DFT results

Q: What does HSE06@PBE give for a (112̄0)-oriented surface of SrBiSbO₆ [P312, #149] (thickness t = 10.9 Å)?
A: The electron affinity χ is 5.63 eV.

Q: What does DFT (PBE) give for a neutral Se-site vacancy in a sheet of ordered GaTe₀.₅Se₀.₅ (36-atom host supercell) (remark: doubtful)?
A: The electron affinity χ is 4.37 eV.

Q: What does HSE06@PBE give for the (010) surface of M'-YTaO4 [P2/c] (16.3 Å film)?
A: The electron affinity χ is 2.79 eV.

Task: estimate the PBE0@PBE result for a (010)-oriented surface of ordered Si₀.₅Ge₀.₅ [Ama2, #40] (slab thickness 16.6 Å, H-passivated).
Answer: electron affinity χ 3.23 eV

Task: estimate the LDA+U result for a freestanding sheet of GeCrTe₃ [R3̄, #148] (thickness of 2 layers).
Answer: electron affinity χ 4.86 eV

Q: What does PBE+D3(BJ) give for a sheet of WMo2S6 [Cm] (2 layers) (remark: doubtful)?
A: The electron affinity χ is 4.11 eV.

Q: What does DFT-LDA give for a (110)-oriented surface of alpha-copper indium diselenide (thickness t = 6.1 Å)?
A: The electron affinity χ is 4.67 eV.
In the lab, CuInSe2 (I-42d) shows an electron affinity of 4.58 eV.

Q: What does r2SCAN+D4 give for a (100)-oriented surface of Al₂BN₃ [Cmc2₁, #36] (thickness t = 13.4 Å)?
A: The electron affinity χ is 1.67 eV.

Task: estimate the optB88-vdW result for the (100) surface of LaSi2NbO8 [I-4m2] (3.4 Å film).
Answer: electron affinity χ 5.59 eV

Task: estimate the HSE06@PBE result for a freestanding sheet of ordered GaSe₀.₅S₀.₅ [P3m1, #156] (thickness of 3 layers) (remark: doubtful).
Answer: electron affinity χ 3.43 eV

Task: estimate the DFT (PBEsol) result for a (112̄0)-oriented surface of wurtzite cadmium sulfide (thickness t = 4.2 Å).
Answer: electron affinity χ 3.67 eV
Measurements on CdS (P63mc) find an electron affinity of 4.5 eV (approximate value).

Q: What does DFT-LDA give for a sheet of WMoO6 [Amm2] (1 layer) (remark: doubtful)?
A: The electron affinity χ is 8.32 eV.

Task: estimate the HSE06@PBE result for a (010)-oriented surface of SnS (tin monosulfide) [Pnma, #62] (thickness t = 8.0 Å).
Answer: electron affinity χ 3.82 eV
Measurements on SnS (Pnma) find an electron affinity of 3.65 eV (single crystal, 300 K, XPS and IPES).

Q: What does DFT (PBE) give for a (010)-oriented surface of ordered Hf₀.₅Zr₀.₅O₂ [Pmmn, #59] (thickness t = 7.2 Å)?
A: The electron affinity χ is 2.37 eV.

Q: What does revPBE give for a freestanding sheet of GeS (germanium monosulfide)?
A: The electron affinity χ is 3.16 eV.

Task: estimate the PBE+D3(BJ) result for a sheet of InGaSe2 [P63mc] (4 layers) (remark: doubtful).
Answer: electron affinity χ 4.38 eV